DFT results

[rigid-ion Morse (force field)] ordered Mg0.5Zn0.5O (space group Pmn21, no. 31): B0 = 134 GPa
[GGA-PBE] lithium tin tungsten sulfide (Li6SnWS8) (space group P-42m, no. 111) (remark: without LO-TO splitting): highest optical phonon frequency at Γ = 472 1/cm
[GGA-PBEsol] ordered PbS0.5Se0.5, two-dimensional (2D) nanosheet, biaxial in-plane strain ε = -0.75% (remark: doubtful): first-shell Pb bond distance (max.) = 2.986 Å
[r²SCAN] GaAlO3 (space group Cm) (remark: doubtful: it includes the strain energy of another functional's geometry): E_form = -2.7 eV/atom